| compound | system | theory | result |
|---|---|---|---|
| gaseous Ca(O2CH) | name: (formato)calcium | ωB97X-D3(BJ) | center-to-ligand Ca-O separation 2.285 Å; θ_O-Ca-O 58 deg |
| gaseous Ca(OEt)2 | - | PBE0-D3(BJ) | Ca-O internuclear separation (center-ligand) 2.025 Å; q_IAO of the central Ca 1.90 e; atoms-in-molecules (AIM) charge of the central Ca atom 1.63 e |
| gaseous Ca(OMe)2 | - | PBE0-D3(BJ) | Ca-O internuclear separation (center-ligand) 2.023 Å; q_IAO of the central Ca 1.91 e; atoms-in-molecules (AIM) charge of the central Ca atom 1.63 e |